Calculated properties

Task: estimate the PBE0@PBE result for ordered MgSn0.5Ge0.5O3 (space group R3, no. 146).
Answer: calculated minimum direct band gap 5.431 eV

Task: estimate the PBEsol result for In3BAs4 (space group R3m, no. 160).
Answer: unit-cell parameter a 4.089 angstrom, cell parameter along the c axis 40.70 angstrom, crystallographic density D_x 5.538 g/cm^3 and nearest-neighbor distance averaged over all atoms 2.426 angstrom